Within r2SCAN, β-Ca3N2 is found to have a Voigt–Reuss–Hill shear modulus of 41.17 GPa, an E_VRH of 104.8 GPa, a second-order elastic constant C11 of 140.6 GPa, a second-order elastic constant C12 of 60.62 GPa and a second-order elastic constant C13 of 43.01 GPa.
Fe3Co3Pt2 in P4mm was studied in EAM (force field) (remark: doubtful: it relaxed to a cell whose proportions differ from the given one's by over 8%), where its Voigt–Reuss–Hill shear modulus equals 58.35 GPa, its E_VRH equals 160.1 GPa, its second-order elastic constant C11 equals 256.8 GPa, its second-order elastic constant C12 equals 201.9 GPa, its second-order elastic constant C13 equals 194.0 GPa and its second-order elastic constant C33 equals 207.8 GPa.
Within SevenNet-0 (machine-learned potential), SnSb3 in R-3m is found to have a Voigt–Reuss–Hill shear modulus of 17.87 GPa, an E_VRH of 45.14 GPa, a second-order elastic constant C11 of 61.10 GPa, a second-order elastic constant C12 of 19.04 GPa, a second-order elastic constant C13 of 21.39 GPa and a second-order elastic constant C33 of 42.74 GPa.
CdIrSn2 in Cmcm was studied in PET-OMat-S (machine-learned potential), where its Voigt–Reuss–Hill shear modulus equals 35.87 GPa, its E_VRH equals 94.93 GPa, its Poisson's ratio (Hill) equals 0.323, its longitudinal sound speed in the polycrystalline material equals 3.628 km/s, its transverse acoustic velocity vT in polycrystalline form equals 1.854 km/s and its θD^el equals 222.2 K.
Within r2SCAN, BaCa3Se4 in Cmmm (lattice parameters set to BaCa3S4 values) is found to have a Voigt–Reuss–Hill shear modulus of 38.14 GPa, an E_VRH of 98.00 GPa, a Poisson's ratio (Hill) of 0.285, a longitudinal sound speed in the polycrystalline material of 5.232 km/s and a transverse acoustic velocity vT in polycrystalline form of 2.869 km/s.
Pd7AuIn4 in P-6m2 was studied in PET-OMat-S (machine-learned potential), where its Voigt–Reuss–Hill shear modulus equals 24.54 GPa, its E_VRH equals 69.02 GPa, its second-order elastic constant C11 equals 186.9 GPa, its second-order elastic constant C12 equals 136.1 GPa, its second-order elastic constant C13 equals 67.65 GPa and its second-order elastic constant C33 equals 196.8 GPa.
Ni2Au3CuSn6 in P-31c was studied in MACE-MPA-0 (machine-learned potential), where its Voigt–Reuss–Hill shear modulus equals 29.71 GPa, its E_VRH equals 79.56 GPa, its highest zone-center phonon frequency of the computed cell equals 202.4 cm-1, its relative energy vs. the P-31m ordering with 67% heteroatomic pairs equals 0.956 meV atom⁻¹, its Poisson's ratio (Hill) equals 0.339 and its longitudinal sound speed in the polycrystalline material equals 3.509 km/s.
Within SevenNet-0 (machine-learned potential), TiMoCu4Ag2 in P-4m2 is found to have a Voigt–Reuss–Hill shear modulus of 36.73 GPa, an E_VRH of 100.1 GPa, a second-order elastic constant C11 of 157.9 GPa, a second-order elastic constant C12 of 110.5 GPa, a second-order elastic constant C13 of 95.28 GPa and a second-order elastic constant C33 of 176.1 GPa.
Within PBEsol, SrRu2S6 in P-31m is found to have a Voigt–Reuss–Hill shear modulus of 51.11 GPa, an E_VRH of 131.0 GPa, a second-order elastic constant C11 of 185.3 GPa, a second-order elastic constant C12 of 101.9 GPa, a second-order elastic constant C13 of 58.78 GPa and a second-order elastic constant C33 of 126.2 GPa.
Mn2V3GaS8 in R-3m was studied in r2SCAN (remark: not the ground state), where its Voigt–Reuss–Hill shear modulus equals 27.14 GPa, its E_VRH equals 73.65 GPa, its second-order elastic constant C11 equals 123.7 GPa, its second-order elastic constant C12 equals 68.50 GPa, its second-order elastic constant C13 equals 58.14 GPa and its second-order elastic constant C33 equals 157.7 GPa.
Within PET-OMat-S (machine-learned potential), NbFe2Ni8 in C2/m is found to have a Voigt–Reuss–Hill shear modulus of 78.56 GPa, an E_VRH of 207.1 GPa, a Poisson's ratio (Hill) of 0.318, a longitudinal sound speed in the polycrystalline material of 5.790 km/s, a transverse acoustic velocity vT in polycrystalline form of 2.989 km/s and a θD^el of 440.5 K.
Within PBEsol, CdHgSTe in P3m1 is found to have a Voigt–Reuss–Hill shear modulus of 13.82 GPa, an E_VRH of 37.85 GPa, a second-order elastic constant C11 of 67.84 GPa, a second-order elastic constant C12 of 40.74 GPa, a second-order elastic constant C13 of 34.36 GPa and a second-order elastic constant C33 of 80.05 GPa.
Within PET-OMat-S (machine-learned potential), Ta2Ir3Co3 in P-6m2 is found to have a Voigt–Reuss–Hill shear modulus of 130.2 GPa, an E_VRH of 335.0 GPa, a second-order elastic constant C11 of 460.6 GPa, a second-order elastic constant C12 of 174.9 GPa, a second-order elastic constant C13 of 152.5 GPa and a second-order elastic constant C33 of 474.2 GPa.
Within PET-MAD-S 1.6+D3(BJ) (machine-learned potential), Cs3RbPd2H4 in Amm2 is found to have a Voigt–Reuss–Hill shear modulus of 7.04 GPa, an E_VRH of 18.39 GPa, a Poisson's ratio (Hill) of 0.306, a longitudinal sound speed in the polycrystalline material of 2.321 km/s, a transverse acoustic velocity vT in polycrystalline form of 1.227 km/s and a θD^el of 139.9 K.
Within PET-OMAD-S (machine-learned potential), HgZn3S3Se in P3m1 is found to have a Voigt–Reuss–Hill shear modulus of 22.24 GPa, an E_VRH of 59.95 GPa, a second-order elastic constant C11 of 95.83 GPa, a second-order elastic constant C12 of 48.29 GPa, a second-order elastic constant C13 of 43.91 GPa and a second-order elastic constant C33 of 130.9 GPa.
RbBrF2 in R-3m (lattice parameters set to CsBrF2 values) was studied in r2SCAN, where its Voigt–Reuss–Hill shear modulus equals 1.97 GPa, its E_VRH equals 5.33 GPa, its second-order elastic constant C11 equals 11.78 GPa, its second-order elastic constant C12 equals 2.68 GPa and its second-order elastic constant C13 equals 3.45 GPa.
NpCuAsO in P4/nmm was studied in MACE-MPA-0 (machine-learned potential), where its Voigt–Reuss–Hill shear modulus equals 45.26 GPa, its E_VRH equals 117.3 GPa, its second-order elastic constant C11 equals 177.4 GPa, its second-order elastic constant C12 equals 49.62 GPa, its second-order elastic constant C13 equals 76.60 GPa and its second-order elastic constant C33 equals 112.4 GPa.
AgIn6Bi in P4/mmm was studied in MACE-MPA-0 (machine-learned potential) (remark: doubtful: it relaxed to a cell whose proportions differ from the given one's by over 8%), where its Voigt–Reuss–Hill shear modulus equals 3.86 GPa, its E_VRH equals 11.19 GPa, its second-order elastic constant C11 equals 36.99 GPa, its second-order elastic constant C12 equals 34.46 GPa, its second-order elastic constant C13 equals 34.24 GPa and its second-order elastic constant C33 equals 42.88 GPa.
ZnHfF6 in P-31c was studied in SevenNet-0 (machine-learned potential), where its Voigt–Reuss–Hill shear modulus equals 26.59 GPa, its E_VRH equals 60.48 GPa, its second-order elastic constant C11 equals 49.75 GPa, its second-order elastic constant C12 equals 6.31 GPa, its second-order elastic constant C13 equals 16.62 GPa and its second-order elastic constant C33 equals 84.35 GPa.
Sn6GeSi5 in P3m1 was studied in GFN1-xTB (tight binding), where its Voigt–Reuss–Hill shear modulus equals 21.30 GPa, its E_VRH equals 57.03 GPa, its second-order elastic constant C11 equals 84.60 GPa, its second-order elastic constant C12 equals 37.13 GPa, its second-order elastic constant C13 equals 44.17 GPa and its second-order elastic constant C33 equals 118.4 GPa.
Within PET-OMAD-S (machine-learned potential), Ag2Si3 in P-3m1 is found to have a Voigt–Reuss–Hill shear modulus of 23.75 GPa, an E_VRH of 65.30 GPa, a second-order elastic constant C11 of 125.3 GPa, a second-order elastic constant C12 of 64.71 GPa, a second-order elastic constant C13 of 73.19 GPa and a second-order elastic constant C33 of 107.8 GPa.
Sc5Mn4Cu in P4/mmm was studied in SevenNet-0 (machine-learned potential), where its Voigt–Reuss–Hill shear modulus equals 16.79 GPa, its E_VRH equals 46.05 GPa, its second-order elastic constant C11 equals 83.16 GPa, its second-order elastic constant C12 equals 38.86 GPa, its second-order elastic constant C13 equals 50.30 GPa and its second-order elastic constant C33 equals 94.78 GPa.
Within SevenNet-l3i5 (machine-learned potential), SrTaNO2 in P4mm is found to have a Voigt–Reuss–Hill shear modulus of 75.22 GPa, an E_VRH of 190.2 GPa, a second-order elastic constant C11 of 328.0 GPa, a second-order elastic constant C12 of 103.8 GPa, a second-order elastic constant C13 of 95.32 GPa and a second-order elastic constant C33 of 121.3 GPa.
Within SevenNet-0+D3(BJ) (machine-learned potential), Rb3CrO8 in I-42m is found to have a Voigt–Reuss–Hill shear modulus of 9.89 GPa, an E_VRH of 26.62 GPa, a second-order elastic constant C11 of 49.25 GPa, a second-order elastic constant C12 of 32.31 GPa, a second-order elastic constant C13 of 14.44 GPa and a second-order elastic constant C33 of 42.81 GPa.
HfRu6Sn in P4/mmm was studied in PET-OMat-S (machine-learned potential), where its Voigt–Reuss–Hill shear modulus equals 66.70 GPa, its E_VRH equals 181.7 GPa, its second-order elastic constant C11 equals 267.9 GPa, its second-order elastic constant C12 equals 194.4 GPa, its second-order elastic constant C13 equals 191.6 GPa and its second-order elastic constant C33 equals 282.9 GPa.
CoRuAg16 in C2/m was studied in MACE-MPA-0 (machine-learned potential), where its Voigt–Reuss–Hill shear modulus equals 30.59 GPa, its E_VRH equals 82.60 GPa, its Poisson's ratio (Hill) equals 0.350, its longitudinal sound speed in the polycrystalline material equals 3.644 km/s, its transverse acoustic velocity vT in polycrystalline form equals 1.750 km/s and its θD^el equals 226.0 K.
Within SevenNet-0 (machine-learned potential), BaMgAg2As2O8 in P-3 is found to have a Voigt–Reuss–Hill shear modulus of 26.86 GPa, an E_VRH of 71.63 GPa, a second-order elastic constant C11 of 129.1 GPa, a second-order elastic constant C12 of 75.91 GPa, a second-order elastic constant C13 of 43.15 GPa and a second-order elastic constant C33 of 88.23 GPa.
Within PET-OMat-S (machine-learned potential), NbCo3Si5 in I-4m2 is found to have a Voigt–Reuss–Hill shear modulus of 57.50 GPa, an E_VRH of 154.9 GPa, a second-order elastic constant C11 of 270.0 GPa, a second-order elastic constant C12 of 107.5 GPa, a second-order elastic constant C13 of 127.3 GPa and a second-order elastic constant C33 of 250.3 GPa.
BaCaPCl in R3m was studied in r2SCAN, where its Voigt–Reuss–Hill shear modulus equals 16.18 GPa, its E_VRH equals 41.74 GPa, its second-order elastic constant C11 equals 60.21 GPa, its second-order elastic constant C12 equals 24.36 GPa and its second-order elastic constant C13 equals 20.77 GPa.
ThTlLiSe3 in Cmcm was studied in MACE-MPA-0 (machine-learned potential), where its Voigt–Reuss–Hill shear modulus equals 8.53 GPa, its E_VRH equals 23.09 GPa, its Poisson's ratio (Hill) equals 0.353, its longitudinal sound speed in the polycrystalline material equals 2.403 km/s, its transverse acoustic velocity vT in polycrystalline form equals 1.146 km/s and its θD^el equals 125.0 K.
Within PET-OMat-S (machine-learned potential), Zr4Ga3Al in Pmm2 is found to have a Voigt–Reuss–Hill shear modulus of 58.47 GPa, an E_VRH of 148.4 GPa, a Poisson's ratio (Hill) of 0.269, a longitudinal sound speed in the polycrystalline material of 5.396 km/s, a transverse acoustic velocity vT in polycrystalline form of 3.033 km/s and a θD^el of 372.5 K.
Within EAM (force field), Ti3Pb in Pm-3m is found to have a Voigt–Reuss–Hill shear modulus of 25.32 GPa, an E_VRH of 70.42 GPa, a second-order elastic constant C11 of 126.0 GPa, a second-order elastic constant C12 of 97.87 GPa, a second-order elastic constant C44 of 37.56 GPa and a Poisson's ratio (Hill) of 0.391.